Computed values

r2SCAN+SOC run on RuW (No. 166), (112̄0) surface plane, 5.5 Å thick (remark: doubtful: it includes the strain energy of another functional's geometry) finished: surface energy per unit area = 2.92 J/m2
MACE-MPA-0+D3(BJ) (machine-learned potential) run on gallium niobate (GaNbO₄) (No. 12), (100) surface plane, 17.9 Å thick finished: surface energy per unit area = 1.38 J/m2
PET-OMAD-S+D3(BJ) (machine-learned potential) run on wurtzite cadmium telluride, (101̄0) surface plane, 4.0 Å thick finished: surface energy per unit area = 0.41 J/m2
WC run on ZnCdSeTe (No. 160), (112̄0) surface plane, 6.4 Å thick (remark: doubtful: it includes the strain energy of another functional's geometry) finished: surface energy per unit area = 0.35 J/m2
r²SCAN run on AlNbN₂ (No. 164), (112̄0) surface plane, 7.2 Å thick (remark: doubtful: it includes the strain energy of another functional's geometry) finished: surface energy per unit area = 2.57 J/m2
PET-MAD-S 1.6 (machine-learned potential) run on La₃SiI₅ (No. 2), (010) surface plane, 8.7 Å thick finished: surface energy per unit area = 0.09 J/m2
r²SCAN run on tetragonal zirconia, (100) surface plane, 9.0 Å thick (remark: doubtful: it includes the strain energy of another functional's geometry) finished: surface energy per unit area = 1.62 J/m2; vs expt.: ZrO2 (tetragonal, P42/nmc): mean surface energy 0.9 J/m² (nanostructure, surface enthalpy, nanocrystalline samples, area from XRD crystallite size, oxide melt solution calorimetry)
r²SCAN run on Zr₃HfO₈ (No. 71), (001) surface plane, 10.4 Å thick finished: surface energy per unit area = 1.25 J/m2